Computed values

formula	space group	theory	K0 [GPa]	lab value
wurtzite AlP	P63mc	GFN1-xTB (tight binding)	69	AlP (F-43m): bulk modulus = 95 GPa
Al2GaInO6	R3	MACE-MPA-0+D3(BJ) (machine-learned potential)	207	-